Calculated properties

wurtzite gallium arsenide (+2% equibiaxial strain in (10-10)) was studied in Tersoff (force field), where its energy relative to the unstrained cell equals 7.629 meV/atom and its mean in-plane stress, positive in tension equals 2.652 GPa.

Within PBEsol+D3, AlBN2 (P-3m1) (under 3 GPa pressure) is found to have a hole mass (harmonic mean over directions) of 2.430 m_e.